| formula | space group | system | method | remark | result |
|---|---|---|---|---|---|
| diamond-cubic germanium | Fd3̄m | substitutional carbon dopant complexed with a substitutional antimony dopant, at the measured lattice, charge +1, atom: Ge with 1 C at 2.10 Å and 3 Ge at 2.49 to 2.50 Å, 2.1 Å from the defect | r2SCAN | - | QTAIM atomic charge of Ge in the ground state 0.33 e; defect-induced change in the Bader charge on germanium 0.33 e |
| Al-doped Si₃Ge (P-4m2, 6.25% of Ge sites substituted, 7.5×10²⁰ cm⁻³) | - | long-range-ordered alloy, regularly spaced neutral dopants, constrained to the pristine r2SCAN cell, no SO coupling | TASK on r2SCAN geometries | not checked against measurements | shift of the valence band maximum on doping, referenced to the host atomic cores 0.108 eV; fraction of spectral weight preserved at the valence band edge 97 %; Al character of the VBM 2.2 %; dopant-induced CB edge shift (host-core reference) 0.082 eV; band-unfolding weight of the CBM state 96 %; Al character of the CBM 1.2 % |
| aqueous reaction H3PO4 + Al(OH)2(OAl(OH)2(H2O))(H2O) → P(O)(OH)2(OAl(OH)2(H2O)) + Al(OH)3(H2O) | - | pure water as a continuum only, non-dissociated solutes at 1 mol/L | ωB97M-V/C-PCM//B3LYP-D4 | checked against only a few measurements | free energy of reaction ΔGr (T = 25 °C) 3.6 kJ mol⁻¹ |
| reaction cyclo[C(CH3)(NCH3)N(CH3)Si]* → SiN(C(CH3)(NCH3))(CH3)* on Ir(111) | - | - | optB88-vdW//rev-vdW-DF2 | not checked against measurements | reaction energy for separately adsorbed reactants and products -0.28 eV |
| wurtzite AlN | P63mc | Zn on Al's site next to a vacancy of N, in its lowest form at each charge | DD-r2SCAN | not checked against measurements | V_rel (q = 0) 1.0 Å3; dE_f/dε for biaxial strain in the (001) plane, tension positive, q = 0 -9 meV/%; dE_f/dε for uniaxial stress ∥ [100] (ε > 0 in tension, q = 0, min. over orientations) -11 meV/%; highest slope of formation energy vs. tensile strain among defect orientations, uniaxial stress along [100], charge 0 1 meV/% |
| gas-phase reaction ZnF2 → ZnF + F | - | - | r2SCAN+rVV10//PBE0-D3(BJ) | - | reaction enthalpy at 298 K 497.6 kJ mol⁻¹ |
| single Fe atom on freestanding 1H-phase MoSe₂ monolayer with both Se atoms removed from each of two neighbouring columns | - | at its final position after adsorption | r2SCAN+rVV10 | - | atoms-in-molecules (AIM) charge on Fe 0.42 e; Hirshfeld moment on Fe 2.73 μB; total spin moment of the cell 2 μB; shortest Fe-Mo distance 2.42 angstrom; shortest Fe-Se distance 2.46 angstrom |
| monoclinic hafnia | P2₁/c | oxygen self-interstitial, ground-state configuration in each charge state | DD-r2SCAN | the supercell may bias an open shell's anisotropy; not checked against measurements | algebraically smallest eigenvalue of Pij, the elastic dipole tensor, in the +1 charge state with EF at the valence-band edge (positive if the crystal expands) 0.9 eV; intermediate principal component of the defect elastic dipole in charge state +1, Fermi energy at the valence-band maximum, positive for a defect that expands the host 11.6 eV; largest elastic dipole eigenvalue at charge +1, Fermi energy at the valence-band maximum (positive if the lattice expands) 14.1 eV |
| a free-standing (011) film of 8 cation layers cut from polar orthorhombic (Pca21) ZrO2 | - | polar axis c, 1×2 cell, with 3 × (F⁻ added on the positive face and O replaced by F on the negative face) per 76 Å² cell | one-shot HSE06 on r2SCAN+rVV10 orbitals and geometries | not checked against measurements; it may have no barrier to the lower form; only metastable; the k-mesh can miss a band edge | ionization potential (IP) on the positive-polarization side 8.01 eV; ionisation energy I of the surface with negative bound charge 7.58 eV; EA of the positively polarized surface 2.89 eV; Eea (negatively polarised face) 2.46 eV; calculated energy band gap (counting any surface states) 5.12 eV |
| Si(100)-(2×1), with one H on each dimer atom | - | one impact of a neutral 25 eV Ar atom, incident along the normal, on a line that passes 0.35 Å from H 1.4 Å above the top and 0.28 Å from Si at the top, slab at 0 K, at the moment of the greatest force on the projectile | RPBE on r2SCAN geometries | not checked against measurements; one trajectory, not a mean | potential energy referenced to the undisturbed surface and a distant projectile 11.08 eV |
| gas-phase dissociative electron attachment e⁻ + SiI(NMe2)2 → SiI(NMe2)⁻ + NMe2 | - | - | B2GP-PLYP-D3(BJ)//ωB97X-D3(BJ) | not checked against measurements | 0 K thermochemical threshold energy 1.42 eV |
| gaseous SnCl3(OMe) | - | name: trichloro(methoxo)tin | ωB97M-V without VV10//ωB97X-D3(BJ) | - | molecular dipole moment 1.47 D |
| the gas-phase dissociative electron attachment e⁻ + Co(SiH3)(CO)2 → Co(SiH3)(CO)⁻ + CO | - | - | B2GP-PLYP-D3(BJ)//ωB97X-D3(BJ) | not checked against measurements; a ground state's spin is unsure | 0 K thermochemical threshold energy 0.06 eV |
| glassy GeS₂ | - | reaction Ge-S + HF → Ge-F + H-S of one molecule with one Ge-S bond, reactant geometry with the molecule by one typical bond, r(Ge–S) = 2.23 Å, θ(Ge–S–Ge) = 109°, CN(attacked Ge) = 4 S, CN(leaving S) = 2 Ge | r2SCAN+rVV10 | a learned potential made the glass | Bader effective charge of the Ge being attacked 1.39 e; net Bader charge on the departing S -0.72 e; Bader charge on the F atom of the molecule -0.79 e; QTAIM charge of the transferred H atom 0.72 e |
| gas-phase ion-pair production with cation rearrangement (e⁻ + TiH₃Cl → TiH₃⁺ + Cl⁻ + e⁻) | - | - | B2GP-PLYP-D3(BJ)//ωB97X-D3(BJ) | not checked against measurements | 0 K thermochemical threshold energy 7.99 eV |
| low-density amorphous InGaZnO₄ (4.75 g/cm³) | - | O atom (bonded to 1 In, 1 Ga and 1 Zn; 2.49 Å from the defect) at interstitial H (charge -1; as H on metal; nearest metals Ga at 1.7 Å, In at 2.0 Å, In at 2.4 Å, In at 3.2 Å and Ga at 3.4 Å) | LAK on r2SCAN geometries | such values missed their lab check; a learned potential made the glass; usually not the lowest form at this charge | ¹⁷O C_Q 4.96 MHz |
| gas-phase reaction SiBr(OMe)3 → Si(OMe)3 + Br | - | - | a collision-limit estimate on r2SCAN-D4//PBE0-D3(BJ) | not checked against measurements | upper bound on log10(k∞/s⁻¹) at 200 °C -28.7; upper bound on log10(k∞/s⁻¹) at 300 °C -20.7; upper bound on log10(k∞/s⁻¹) at 400 °C -15.1 |
| acetylacetone (enol) adsorbed on fluorinated β-Ga2O3(010), with 2.9 terminal F and 8.7 bridging F per nm² | - | molecular adsorption, coverage 0.73 nm⁻² | HSE06-D3//r2SCAN+rVV10 | not checked against measurements; the surface is metastable, as it has a lower form | E_slab+ads − E_slab − E_ads,free -1.89 eV |
| elementary step CH₂C(C)CHO* + * → CH₂C(C)CO* + H* on Ru(101̄5) | - | - | harmonic transition-state theory on optB88-vdW//rev-vdW-DF2 | the same calculation in rev-vdW-DF2 missed its lab check on barriers | log10 of the forward rate constant in s⁻¹ at 200 °C 7.2; log10 of the forward rate constant in s⁻¹ at 300 °C 8.2; log10 of the forward rate constant in s⁻¹ at 400 °C 8.9; log10 of the reverse reaction rate per site in s⁻¹ at unit coverages and 300 °C 6.9 |
| aluminum-doped HfO₂ in the polar Pca2_1 phase, Al on 12.5% of cation sites with compensating V_O on 3.12% of O sites | - | (111) film, in-plane biaxial strain 0%, a single quasi-random Hf₂₈Al₄O₆₂ configuration | LDA | not checked against measurements; a more distorted form of the stress-free polar phase is lower | calculated energy band gap (counting any defect levels) 3.81 eV |
| an O vacancy in amorphous In-Zn oxide (In:Zn = 1:1) | - | 162-atom sample no. 3 | DD-PBE0 + transition-state theory with r2SCAN prefactors | a learned potential made the glass; not checked against measurements | log D (base 10, D in cm²/s) for the +2 charge state at 100 °C -15.5; log D (base 10, D in cm²/s) for the +2 charge state at 200 °C -12.9; log D (base 10, D in cm²/s) for the +2 charge state at 300 °C -11.2; log D (base 10, D in cm²/s) for the +2 charge state at 400 °C -10.1 |
| α-cristobalite SiO2(101) with 4.9 F per nm² | - | etch step (*O)3SiF + CF4(g) → (*O)2SiF2 + *OCF3 (CF4 breaking the Si-O back bond), 1.63 nm² cell | r2SCAN+rVV10 | this method missed its lab check on barriers | energy barrier from the adsorbed reactants to the transition state 3.37 eV; barrier height relative to the separated reactants 3.13 eV; reverse barrier 2.75 eV; overall activation barrier ΔE‡ (largest uphill difference between any state and a subsequent one) 3.37 eV |
| pristine Co(0001) | - | surface Co atom (bonded to 9 Co, and to Cl and Mo of the adsorbate; 0.2 Å above the adsorbate-free surface's top heavy atom) beside reacted MoOCl4 (split into Cl2MoO (on Co) and 2 × Cl (on Co)), adsorbed at an areal density of 1.19/nm² | RPBE ΔSCF on r2SCAN+rVV10 geometries | its lab check passed, but had no case like this; its calibration, in a metal, may not carry over; other products may be lower; about the mean of a spin-split line | Co 2p3/2 core-electron binding energy (CEBE) from EF on a scale anchored to one measured line 778.15 eV |
| 4H-silicon carbide | - | phosphorus at the silicon position complexed with a vacant carbon site, 4H polytype, charge +2, spin 1/2, on the quasi-cubic site of C and the quasi-cubic site of Si, about C3v symmetry, nucleus: Si with 4 C at 1.87 to 1.88 Å, 5.16 Å from the atom with the most spin | HSE06 | - | Voronoi spin population of the atom 0.005 electrons; s-projected spin magnetization within the atom's PAW sphere 0.004 electrons |
| the gas-phase ion-pair formation e⁻ + MoF3Cl3 → MoF2Cl3⁺ + F⁻ + e⁻ | - | - | B2GP-PLYP-D3(BJ)//ωB97X-D3(BJ) | not checked against measurements | 0 K thermochemical threshold energy 8.94 eV |
| gaseous TiH(OtBu)3 | - | - | PBE0-D3(BJ) | - | μ 3.20 D; HOMO energy level -7.60 eV; calculated E_LUMO − E_HOMO 7.04 eV; zero-point energy (ZPE) 1008.2 kJ mol⁻¹; S° at T = 298 K 643 J/(mol K); harmonic wavenumber of the strongest infrared band 1059 cm⁻¹ |
| gallium arsenide | F4̄3m | ordered alloy formed by replacing 1 out of every 8 Ga atoms with Be, neutral Ga₇BeAs₈ supercell, space group F4̄3m, uniaxial tension along [111], all other stress components relaxed | r2SCAN | - | transverse strain along [11̄0] at 1% tensile strain -0.2 %; transverse strain along [11̄0] at 2.5% tensile strain -0.5 %; transverse strain along [11̄0] at 5% tensile strain -1.0 %; transverse strain along [11̄0] at 7.5% tensile strain -1.4 %; transverse strain along [11̄0] at 10% tensile strain -1.6 %; transverse strain along [11̄0] at 12.5% tensile strain -1.8 % |
| amorphous In-Ga-Zn-O (In:Ga:Zn = 5:1:3) | - | O atom (bonded to 1 In, 1 Ga and 1 Zn; 3.51 Å from the defect) at an O vacancy (charge 0; the missing O was bonded to 4 In; nearest metals In at 1.8 Å, In at 2.2 Å, In at 2.3 Å, In at 2.5 Å and In at 3.7 Å) | HSE06 on r2SCAN geometries | such values missed their lab check; a learned potential made the glass | ¹⁷O C_Q 5.50 MHz |
| a Si dangling bond (backed by two O and one Si) near the interface of SiO2 on Si(110) | - | 1.4 Å into the amorphous SiO2 from interface 1 | HSE06 | one site in one model; one charge is only metastable; this method missed its lab check | vertical CTL (-1 → 0) referenced to the Si VBM 0.93 eV; reorganisation energy released in charge state 0 after vertical charge transition from -1 0.61 eV; offset ΔQ of the potential energy minima in the configuration coordinate diagram, 0/-1 3.0 amu^½ Å |
| single gas-phase pair of neutral N and Sb atoms | - | energetically most favorable electronic state identified | scalar-relativistic r2SCAN | - | HOMO level at 0.45 Å separation -3.49 eV; HOMO level at 0.5 Å separation -3.37 eV; HOMO level at 0.6 Å separation -2.83 eV; HOMO level at 0.7 Å separation -2.46 eV; HOMO level at 0.8 Å separation -2.88 eV; HOMO level at 0.9 Å separation -3.13 eV |
| RhAl thermal ALD on Al/Rh-terminated RhAl(110) using sequential RhF₆, Al(N(CH₃)₂)3 and H₂ pulses | - | doses: 10 Pa for 2 s then 100 Pa for 10 s then 100 Pa for 10 s, with 5 s purges | a mean-field microkinetic model on RPBE//rev-vdW-DF2 (worse than guessing on published processes) | this model missed its lab check; saturation is unsure, as dense layers rebuild the surface; self-limited growth, off the film's composition | net growth per cycle of aluminum at a deposition temperature of 300 °C 0.00 atoms/nm²; net growth per cycle of rhodium at a deposition temperature of 300 °C 2.1 atoms/nm²; net growth per cycle of aluminum at a deposition temperature of 400 °C 0.00 atoms/nm²; net growth per cycle of rhodium at a deposition temperature of 400 °C 2.3 atoms/nm² |
| pristine W(110) | - | C atom (in C6H5S; bonded to H and 2 C, and to W of the surface; C-C 1.44 to 1.47 Å, C-surface W 2.20 Å; one of 2 alike) of reacted PhSH (split into C6H5S (on W) and H (on W)), adsorbed at an areal density of 0.88/nm² | RPBE ΔSCF on r2SCAN+rVV10 geometries | not checked against measurements; other products may be lower | core-level C 1s binding-energy shift (relative to C bonded to H and 2 C in gaseous PhSH, 1.39 and 1.39 Å from its heavy neighbours, after adding the adsorbate-free surface's work function) -1.60 eV |